[r2SCAN ΔSCF] amorphous InGaZnO4 with a low mass density of 5.24 g cm⁻³, O atom (neighbours Zn at 1.84 Å (which has 3 O), Ga at 1.85 Å (4 O), Zn at 1.89 Å (3 O); 2.8 Å from the defect) at an O vacancy (charge +2; the missing O was bonded to 1 In and 3 Zn; nearest metals In at 2.2 Å, Zn at 2.3 Å, Zn at 2.4 Å, Zn at 2.5 Å and Ga at 3.6 Å) (remark: not checked against measurements; a learned potential made the glass; includes a lasting rearrangement of the glass; without the cell's charged background, about 0.2 eV higher per unit of positive charge): XPS chemical shift ΔEb of the O 1s level relative to its mean in the defect-free film = 0.42 eV
[PBE0-D3(BJ)/SMD//B3LYP-D4] the aqueous cleavage of the Si-Si bond of SiH2(OH)-SiH2CH3 (a cluster model of carbon-doped silicon) by F⁻, 3 further explicit waters, etchant at 1 mol/L, associative path (remark: this method missed its lab check): Gibbs free energy of the reactant complex relative to the separated reactants at 25 °C = 18.0 kJ mol⁻¹, ΔG of the first intermediate (adduct) vs. separated reactants at 25 °C = 41.3 kJ mol⁻¹, Gibbs free energy of TS2 (Si–Si bond cleavage) relative to the separated reactants at 25 °C = 86.4 kJ mol⁻¹, ΔG(IM2) relative to isolated reactants (bond cleaved, new group on central atom, T = 25 °C) = 78.4 kJ mol⁻¹, free energy of the third transition state (2 hydrogen transfers) relative to the isolated reactants at 25 °C = 78.0 kJ mol⁻¹, relative Gibbs energy of the post-reaction complex (25 °C, separated reactants as zero) = -55.0 kJ mol⁻¹
[DD-RSH-CAM] GaAl7N8 in Cm, Zr on Al's site, an ordered alloy, on the 4b site with 4 N neighbours at a mean 1.89 Å (remark: a lower state may be missing; this method missed its lab check on levels): E_ZPL (hole capture, initial charge 0) = 5.10 eV, lattice reorganization energy λ (h⁺ capture, initial q = 0) = 0.80 eV, average vibrational quantum for hole capture by a center of charge 0 = 78 meV, S (Huang–Rhys, lower bound) for h⁺ capture at q = 0 = 10.3, classical hole capture barrier (q = 0) = 5.79 eV, photoluminescence peak energy for radiative recombination of a valence-band hole with the defect in charge state 0 = 4.30 eV
[r2SCAN+rVV10 on rescaled r2SCAN geometries] RhSi in Pnma, interstitial N, under 1 bar each of NH3 and H2, if no compound forms (remark: not checked against measurements): log10 of the nitrogen solubility (atoms per host atom) at 100 °C = -35.3, log10 of the nitrogen solubility (atoms per host atom) at 400 °C = -19.2, log10 of the nitrogen solubility (atoms per host atom) at 800 °C = -11.6
[r2SCAN+rVV10] CO on fluorinated monoclinic ZrO2(-111) with 18.0 F/nm², non-dissociative adsorption, θ = 0.75 nm⁻² (remark: not checked against measurements; the surface is metastable, as it has a lower form): E_slab+ads − E_slab − E_ads,free = -0.39 eV
[rev-vdW-DF2] SiI2N(CH3)2* → SiIN(CH3)2* + I* on Si-terminated TiSi(210) (b < c < a) (remark: not checked against measurements): ΔE_rxn (species adsorbed separately) = -0.29 eV
[PBEsol + Boltzmann transport with a constant relaxation time] Pt5Se4 in P21/c, r2SCAN structure, axes b < a < c (remark: the same calculation in r2SCAN missed its lab check on Hall coefficients for a constant mean free path): direction-averaged initial slope dρ_H/dB of the ordinary Hall resistivity at 295 K (negative if electron-like) = 1.71 ×10⁻¹⁰ m³/C
[ωB97X-D3(BJ)] gaseous Mo(C6H6)⁺, doublet, cation of: (benzene)molybdenum: stockholder (Hirshfeld) charge on Mo = 0.78 e, Hirshfeld charge on the benzene ligand = 0.22 e, Hirshfeld atomic spin population of molybdenum = 0.98, Hirshfeld spin population on the benzene ligand = 0.02